Formula  Symmetry  System  Functional  Remark  Result
tetragonal Ti$_2$RuNi$_2$Ga$_5$  P4/mmm  -  DFT-r2SCAN  -  density of states N(E) averaged over approximately E$_F$ ± 0.2 eV 0.477 states/eV per atom
orthorhombic LaFeSe$_3$  Pnma  alternating spin-up and spin-down (010) planes  DFT-PBEsol  -  net magnetic moment μ 0.0 μ_B/atom
WSn2S4Se2  P-6m2  -  r2SCAN+D3(BJ)  -  E$_{form}$ -0.3 eV atom⁻¹
monoclinic P$_4$S$_9$  P2$_1$/c  under uniaxial strain of -2% in the [100] direction  r2SCAN+D3(BJ)  doubtful: the k-points may have missed a band edge, or a crossing of bands  m$_e$* 1.39 m₀
YTa3O9  Pnma  on the lattice of LaTa3O9  DFT-r2SCAN  -  ε$_∞$ (isotropic average) 5.074; mean long-wavelength refractive index 2.252
trigonal Ga$_5$Al$_3$Se$_7$S  P3m1  pressure: 2 GPa  rev-vdW-DF2  -  hole effective mass (harmonic mean over directions) 0.294 m₀
hexagonal ZrRuSi  P$\bar{6}$2m  -  DFT (LDA)  -  density of states N(E) averaged over approximately E$_F$ ± 0.2 eV 0.459 states/eV per atom
tetragonal CaLaSe$_2$  P4/mmm  -  PET-MAD-S 1.6 (machine-learned potential)  -  arithmetic mean of the Voigt and Reuss shear moduli 34.29 GPa; modulus of elasticity (Hill average) 87.47 GPa; C$_{11}$ 109.5 GPa; C$_{12}$ 67.10 GPa; C$_{13}$ 21.39 GPa; C$_{33}$ 146.2 GPa